Relaxed structures from a DFT study of N on O's site near the interface of Al2O3 on GaN(0001)

They can include metastable forms and reference structures, such as a clean host or a free molecule. Learned potentials proposed many of the starting structures, and made any amorphous part.

A periodic cell (Al104Ga150H8N151O157, charge -1), relaxed in HSE06:
570
Lattice="11.037 11.47 0 -11.92 11.47 0 -0.3313 -0.3754 23.6772" pbc="T T T"
N -3.615 5.501 0.049
N 3.005 12.371 0.012
N -4.06 16.966 0.046
N 0.347 21.554 0.041
N 2.525 4.002 0.085
N -0.523 4.788 0.127
N 0.796 10.08 0.076
N -3.179 13.925 0.121
N 8.302 13.929 0.124
N 2.088 15.484 0.077
N -0.963 16.25 0.139
N 0.334 1.686 0.202
N 4.744 6.268 0.171
N -4.513 8.555 0.16
N 6.954 8.556 0.157
N -7.576 9.363 0.19
N 3.897 9.37 0.189
N -5.383 11.642 0.241
N -0.097 13.151 0.189
N 4.307 17.738 0.188
N 1.681 7.062 0.265
N -1.431 7.832 0.295
N -2.321 10.892 0.289
N 9.151 10.888 0.288
N 6.099 11.648 0.251
N 1.239 18.534 0.266
N -1.883 19.297 0.301
Ga -8.937 10.624 0.742
Ga -6.761 12.952 0.673
Ga 4.717 12.966 0.699
Ga -9.763 13.662 0.706
Ga 1.642 13.651 0.674
Ga -1.379 14.411 0.738
Ga -4.554 15.2 0.676
Ga 6.914 15.213 0.683
Ga -1.002 3.013 0.777
Ga 1.225 5.245 0.806
Ga -1.901 6.009 0.805
Ga -4.921 6.753 0.779
Ga 3.477 7.58 0.821
Ga -5.81 9.828 0.829
Ga 5.66 9.833 0.83
Ga 2.539 10.644 0.754
Ga -0.494 11.417 0.78
Ga -7.608 15.941 0.751
Ga 3.861 15.932 0.758
Ga 0.784 16.703 0.806
Ga -2.338 17.455 0.808
Ga -5.365 18.218 0.773
Ga 3.036 19.043 0.827
Ga -0.106 19.822 0.838
Ga -0.958 22.804 0.8
Ga 0.339 8.368 0.851
Ga -2.785 9.097 0.884
Ga 8.679 9.081 0.888
Ga -3.612 12.202 0.853
Ga 7.859 12.203 0.861
N 2.11 2.202 2.678
N -0.976 2.975 2.729
N 4.304 4.492 2.715
N 1.227 5.262 2.749
N -4.948 6.789 2.74
N 6.528 6.789 2.735
N -8.941 10.624 2.709
N 2.543 10.626 2.722
N -6.739 12.914 2.666
N 4.753 12.917 2.687
N 1.686 13.682 2.695
N -1.428 14.452 2.734
N -4.531 15.201 2.678
N 6.958 15.203 2.687
N 3.868 15.965 2.724
N -0.968 22.845 2.744
N -1.865 6.016 2.758
N 3.436 7.565 2.76
N 0.353 8.326 2.784
N -2.757 9.09 2.81
N 8.719 9.093 2.813
N -5.833 9.856 2.767
N 5.646 9.857 2.769
N -0.53 11.363 2.76
N -3.635 12.163 2.783
N 7.849 12.164 2.788
N 0.787 16.736 2.751
N -2.311 17.489 2.759
N 2.993 19.036 2.764
N -0.092 19.803 2.774
Ga -8.489 12.406 3.343
Ga 2.988 12.417 3.345
Ga -0.087 13.17 3.325
Ga -6.281 14.687 3.332
Ga 5.199 14.691 3.34
Ga 0.352 1.698 3.362
Ga 2.548 3.976 3.362
Ga -0.537 4.752 3.391
Ga -3.637 5.502 3.365
Ga 4.761 6.275 3.358
Ga 1.672 7.045 3.398
Ga -1.422 7.806 3.393
Ga -4.521 8.571 3.405
Ga 6.952 8.569 3.408
Ga -7.611 9.359 3.373
Ga 3.865 9.362 3.377
Ga 0.791 10.118 3.402
Ga -2.294 10.887 3.396
Ga 9.178 10.884 3.403
Ga -5.411 11.658 3.366
Ga 6.067 11.657 3.375
Ga -3.188 13.959 3.364
Ga 8.285 13.957 3.378
Ga 2.107 15.444 3.364
Ga -0.981 16.213 3.382
Ga -4.081 16.968 3.36
Ga 4.32 17.745 3.36
Ga 1.228 18.512 3.395
Ga -1.866 19.272 3.391
Ga 0.352 21.582 3.403
N 0.346 1.691 5.322
N 2.538 3.981 5.323
N -0.537 4.747 5.347
N -3.63 5.516 5.319
N 4.757 6.288 5.314
N 1.664 7.038 5.348
N -1.418 7.806 5.346
N -4.514 8.588 5.349
N -7.615 9.358 5.326
N 3.868 9.354 5.331
N -2.299 10.879 5.35
N -5.406 11.652 5.318
N 6.078 11.65 5.326
N -8.499 12.405 5.304
N 2.985 12.404 5.313
N -0.095 13.163 5.312
N -3.186 13.941 5.328
N 8.298 13.939 5.337
N -6.281 14.694 5.295
N 5.203 14.696 5.304
N 2.099 15.458 5.33
N -0.979 16.223 5.343
N -4.075 16.987 5.315
N 4.317 17.762 5.317
N 1.221 18.515 5.346
N -1.86 19.279 5.344
N 0.34 21.576 5.349
N 6.964 8.587 5.353
N 0.786 10.102 5.352
N 9.183 10.881 5.354
Ga 4.313 4.498 5.926
Ga -6.736 12.917 5.947
Ga -4.515 15.206 5.949
Ga 3.872 15.971 5.928
Ga -0.09 -0.085 5.996
Ga 2.102 2.199 5.976
Ga -0.97 2.961 5.982
Ga 1.224 5.258 5.99
Ga -1.869 6.024 5.969
Ga -4.949 6.796 5.95
Ga 6.528 6.793 5.952
Ga 3.432 7.565 5.953
Ga 0.344 8.321 5.986
Ga -2.734 9.093 5.973
Ga 8.743 9.09 5.977
Ga -5.845 9.87 5.956
Ga 5.633 9.87 5.965
Ga -8.936 10.629 5.975
Ga 2.543 10.628 5.973
Ga -0.53 11.389 5.979
Ga 7.844 12.15 5.97
Ga -3.632 12.153 5.956
Ga 4.744 12.918 5.951
Ga 1.658 13.67 5.964
Ga -1.411 14.431 5.965
Ga 6.963 15.208 5.957
Ga 0.78 16.731 5.985
Ga -2.311 17.492 5.964
Ga 2.989 19.037 5.951
Ga -0.099 19.79 5.988
N 2.093 2.198 7.938
N -0.961 2.949 7.945
N -4.068 3.74 7.909
N 4.309 4.509 7.872
N -1.873 6.019 7.92
N -4.938 6.815 7.896
N 6.537 6.814 7.899
N -8.055 7.576 7.902
N 3.424 7.57 7.904
N 0.344 8.309 7.942
N -2.716 9.089 7.925
N -5.849 9.881 7.904
N 5.629 9.884 7.914
N -8.95 10.63 7.924
N 2.532 10.625 7.925
N -0.518 11.373 7.941
N -3.628 12.142 7.911
N 7.845 12.138 7.926
N -6.75 12.921 7.896
N 4.733 12.921 7.9
N 1.653 13.671 7.933
N -1.406 14.425 7.932
N -4.511 15.211 7.901
N 3.873 15.984 7.875
N -2.317 17.491 7.916
N -0.097 19.783 7.943
N -3.16 20.561 7.929
N 1.214 5.257 7.963
N -11.998 11.374 7.954
N 0.772 16.733 7.96
Ga -2.744 2.452 8.541
Ga 2.568 3.975 8.544
Ga -6.711 6.303 8.486
Ga 4.765 6.297 8.49
Ga -4.502 8.618 8.513
Ga 6.973 8.617 8.518
Ga -7.617 9.367 8.536
Ga 3.86 9.361 8.54
Ga -5.407 11.673 8.545
Ga -3.184 13.925 8.533
Ga -6.288 14.704 8.502
Ga 5.189 14.703 8.507
Ga 2.127 15.451 8.532
Ga 0.348 1.667 8.634
Ga -0.576 4.747 8.579
Ga -3.639 5.53 8.558
Ga 1.674 7.055 8.573
Ga -1.415 7.788 8.583
Ga -10.69 10.083 8.615
Ga 0.786 10.083 8.604
Ga -2.286 10.881 8.569
Ga 9.191 10.878 8.582
Ga 6.062 11.674 8.569
Ga -8.501 12.401 8.585
Ga 2.98 12.4 8.573
Ga -0.1 13.14 8.61
Ga -1.018 16.218 8.573
Ga -4.079 16.997 8.556
Ga 1.234 18.526 8.574
Ga -1.858 19.257 8.583
N -6.696 6.327 10.409
N 4.779 6.314 10.415
N -4.49 8.671 10.445
N -6.292 14.725 10.43
N 5.183 14.723 10.438
N -2.741 2.456 10.477
N 2.596 3.974 10.505
N -3.669 5.535 10.522
N -1.412 7.754 10.539
N 6.981 8.67 10.452
N -7.627 9.384 10.476
N 3.849 9.369 10.48
N -2.262 10.888 10.518
N 9.213 10.885 10.531
N -5.427 11.722 10.489
N 6.027 11.727 10.526
N -8.525 12.397 10.542
N 2.954 12.392 10.53
N -3.18 13.931 10.471
N 2.159 15.452 10.494
N -4.108 17.003 10.52
N -1.854 19.223 10.536
N 0.344 1.632 10.635
N -0.606 4.743 10.554
N 1.694 7.028 10.557
N -10.677 10.017 10.58
N 0.798 10.018 10.571
N -0.108 13.107 10.604
N -1.046 16.217 10.55
N 1.258 18.5 10.561
Ga -4.09 3.72 11.043
Ga 1.221 5.217 11.001
Ga 0.78 16.686 11
Ga -1.007 2.928 11.143
Ga 4.372 4.553 11.073
Ga -4.968 6.878 11.073
Ga 6.51 6.87 11.067
Ga -7.986 7.597 11.079
Ga 3.486 7.581 11.084
Ga -2.705 9.114 11.089
Ga 8.768 9.106 11.092
Ga -5.847 9.931 11.053
Ga 5.621 9.922 11.072
Ga -1.447 14.403 11.137
Ga -4.531 15.189 11.05
Ga 3.933 16.036 11.064
Ga 2.121 2.215 11.214
Ga 0.336 8.238 11.249
Ga -8.942 10.615 11.213
Ga 2.534 10.608 11.198
Ga -3.637 12.147 11.161
Ga 7.833 12.144 11.171
Ga -6.767 12.986 11.154
Ga 4.678 13.004 11.186
Ga 1.67 13.682 11.157
Ga -0.106 19.703 11.249
Ga -1.947 6.022 11.27
Ga -11.991 11.263 11.304
Ga -0.512 11.275 11.283
Ga -2.387 17.492 11.273
H -3.592 12.112 12.702
H 7.872 12.106 12.71
O 1.099 5.039 12.833
O -4.881 7.412 12.833
O 6.58 7.376 12.833
O 0.653 16.483 12.832
O -7.572 7.542 12.877
O 3.875 7.488 12.886
O -2.39 8.978 12.92
O -6.14 10.033 12.867
O 5.308 9.979 12.886
O -7.093 13.359 12.936
O -4.607 14.836 12.873
O 6.865 14.83 12.865
O -7.178 16.22 12.927
O 4.354 16.286 12.902
O -2.853 20.421 12.918
O 4.254 13.493 12.962
O 1.4 13.892 12.989
O 1.838 2.476 13.055
O -1.09 3.008 13.076
O -2.441 6.144 13.131
O -0.244 10.729 13.085
O -8.928 10.832 13.101
O 2.554 10.827 13.078
O -1.512 14.474 13.081
O -2.882 17.603 13.136
O -0.224 19.301 13.148
O -0.688 22.154 13.098
O 0.233 7.865 13.163
Al -3.32 7.687 13.663
Al -6.329 14.75 13.745
Al 5.173 14.818 13.748
Al -3.785 19.135 13.666
Al 0.498 3.603 13.788
Al -6.166 8.426 13.802
Al 5.286 8.366 13.806
Al 0.113 15.019 13.767
Al -2.762 2.899 13.885
Al 4.017 6.056 13.921
Al 0.835 6.384 13.935
Al -7.308 10.942 13.93
Al -3.19 14.386 13.881
Al 3.62 17.575 13.897
Al 0.405 17.839 13.929
Al 4.139 10.864 13.966
Al -0.898 9.229 14.066
Al -1.358 20.65 14.072
Al -10.353 11.082 14.328
Al 1.134 11.162 14.292
Al 2.513 13.849 14.399
Al -9.119 13.859 14.562
O 8.223 12.796 14.742
O 2.012 17.676 14.722
O -0.289 5.23 14.813
O 2.418 6.199 14.771
O -4.491 8.641 14.845
O 6.948 8.618 14.847
O -3.265 12.815 14.751
Al -2.142 5.744 14.915
O -0.71 16.738 14.858
Al -2.564 17.217 14.919
O 4.235 9.394 14.985
O -7.194 9.465 14.966
O 5.109 11.936 14.979
O -6.385 11.965 15.025
O -7.819 15.031 15.012
O 3.716 15.092 14.98
O 5.081 6.845 15.053
O -6.392 6.898 15.063
O -1.831 7.635 15.097
O -2.309 19.105 15.102
O 0.423 0.745 15.186
O -2.505 4.024 15.169
O 0.718 9.653 15.225
O 9.427 10.236 15.199
O -2.012 10.286 15.222
O -8.874 12.207 15.231
O 2.648 12.203 15.169
O 0.001 12.274 15.178
O 6.234 14.443 15.211
O -5.276 14.46 15.228
O -2.961 15.513 15.168
O 0.245 21.025 15.233
O 1.009 14.601 15.284
O 1.314 3.131 15.371
Al -1.749 12.02 15.368
Al 9.703 11.952 15.364
O -3.958 5.948 15.646
Al 6.591 12.638 15.576
Al -4.891 12.657 15.592
O -4.389 17.432 15.684
Al -3.486 9.649 15.932
Al 7.945 9.641 15.922
Al -4.959 7.344 16.119
Al 6.481 7.326 16.127
Al -4.014 4.224 16.284
Al -4.465 15.71 16.282
Al 2.398 6.475 16.526
O -4.222 11.091 16.543
O 7.26 11.098 16.544
Al -7.414 12.321 16.511
Al 4.071 12.313 16.483
Al 2.047 18.008 16.457
Al 0.609 1.933 16.646
Al -0.175 5.015 16.616
Al 0.242 13.536 16.601
Al 4.044 9.143 16.674
Al -7.365 9.196 16.655
Al -7.575 15.42 16.738
Al 3.891 15.444 16.71
Al -0.547 16.673 16.656
O -1.162 1.411 16.839
O -8.812 8.236 16.822
O -1.561 13.066 16.774
O 0.329 18.187 16.789
O -1.757 5.8 16.922
O 0.741 6.416 16.939
O 2.545 8.212 16.851
Al 0.976 9.153 16.885
Al 0.502 20.375 16.869
Al -1.854 7.585 17.029
O -2.165 17.336 16.97
Al -2.356 19.106 17.027
O -3.491 8.281 17.067
O 7.925 8.294 17.085
O -5.758 12.916 17.21
O 5.713 12.899 17.185
O -8.105 13.831 17.309
O 3.391 13.845 17.262
O 3.238 5.211 17.42
O 5.295 8.035 17.354
O -6.117 8.086 17.353
O -0.7 8.88 17.414
O 3.974 10.751 17.438
O -6.002 15.987 17.38
O 5.475 15.994 17.352
O 2.765 16.7 17.382
O -1.205 20.378 17.443
O -0.052 3.513 17.515
O -7.474 10.77 17.479
O -0.282 15.155 17.471
O -2.975 3.808 17.766
O -3.408 15.325 17.76
Al -1.903 2.454 18.023
Al -2.398 13.941 18.009
Al -4.779 11.815 18.063
Al 6.709 11.834 18.067
O -10.422 12.833 18.116
O 1.08 12.924 18.1
O -9.956 9.787 18.451
O 1.541 9.894 18.472
Al -2.418 5.345 18.691
O -3.416 12.645 18.707
Al -2.861 16.847 18.705
O 8.054 12.653 18.752
O -1.799 7.166 18.957
Al -8.616 13.786 19.001
Al 2.88 13.803 18.955
O -2.255 18.702 19.025
Al -6.403 7.692 19.061
Al 5.046 7.686 19.078
Al -1.182 9.362 19.073
Al -1.663 20.773 19.129
O 5.897 10.8 19.24
O -0.657 11.081 19.167
Al -10.393 11.402 19.178
Al 1.078 11.511 19.187
Al -6.035 16.114 19.21
Al 5.451 16.113 19.18
O 2.124 3.671 19.347
Al 4.075 10.671 19.349
O -5.557 10.795 19.265
Al -0.106 14.977 19.347
O -1.082 22.481 19.326
Al 0.301 3.457 19.396
O -0.773 4.943 19.449
Al 2.917 5.321 19.381
O -6.83 6.02 19.387
O 4.637 6.015 19.432
O -7.733 8.816 19.437
O 3.721 8.828 19.413
O -2.785 10.112 19.364
O 8.668 10.123 19.382
Al -7.376 10.65 19.375
O -1.362 13.717 19.448
O 1.731 15.161 19.362
O -1.206 16.459 19.407
Al 2.49 16.807 19.381
O 1.209 18.114 19.433
O -0.922 2.185 19.514
O 1.673 6.652 19.473
Al 1.909 8.467 19.643
O -8.533 12.056 19.6
O 2.977 12.096 19.559
O -3.947 5.194 19.703
Al -2.061 12.002 19.66
Al 9.41 11.966 19.689
O -7.116 14.747 19.686
O 4.386 14.751 19.665
O -4.388 16.673 19.712
Al 1.492 19.913 19.655
Al -0.212 6.665 19.789
Al -0.664 18.143 19.843
O 6.471 8.109 19.947
Al -4.35 9.687 19.886
Al 7.094 9.698 19.879
O -4.987 8.105 19.952
O 0.08 8.498 20.033
O -0.345 19.965 20.103
O -10.337 11.161 21.129
N 1.022 11.335 21.178
O 0.533 3.623 21.318
O 3.041 5.127 21.307
O -7.502 10.618 21.332
O 3.946 10.638 21.318
O -5.177 13.588 21.349
O 0.107 15.146 21.274
O 2.61 16.631 21.303
O -2.623 12.102 21.374
O 8.867 12.098 21.422
O 6.294 13.576 21.361
O -0.704 6.321 21.542
O -9.443 8.635 21.473
O 2.008 8.7 21.453
O -8.527 13.747 21.541
O -6.12 16.253 21.537
O 5.361 16.256 21.546
O -2.516 3.861 21.593
O -4.217 9.754 21.649
O 7.221 9.763 21.647
H 0.33 11.977 21.579
O 2.993 13.782 21.564
Al -6.677 14.419 21.569
Al 4.802 14.427 21.563
O -2.952 15.331 21.589
O -1.166 17.775 21.565
Al -3.879 5.132 21.654
O -3.456 6.92 21.73
O 4.802 7.653 21.744
Al -8.767 11.915 21.673
Al 2.728 11.965 21.731
Al -4.319 16.597 21.662
O -3.921 18.394 21.734
O -6.647 7.641 21.755
O -1.44 9.265 21.759
Al 0.459 9.618 21.822
O -1.909 20.725 21.755
Al 0.027 21.049 21.769
Al 2.231 3.638 21.873
Al -0.872 4.527 21.918
Al -4.843 8.071 21.902
Al 6.611 8.073 21.897
Al -3.564 13.607 21.919
Al 7.905 13.609 21.915
Al 1.795 15.127 21.864
Al -1.306 15.972 21.946
Al 4.468 5.901 21.985
Al -7.819 8.997 22.011
Al 3.637 9.023 22.01
Al 4.037 17.37 22.01
Al -1.847 7.53 22.147
Al 8.752 10.473 22.146
Al -2.696 10.495 22.151
Al -2.312 18.989 22.154
H -0.022 1.292 22.86
H 1.336 6.716 22.924
H -5.673 11.233 22.9
H 5.8 11.249 22.909
H 0.908 18.183 22.925
N -8.833 11.98 23.652
N -6.663 14.336 23.654
N 4.827 14.343 23.672
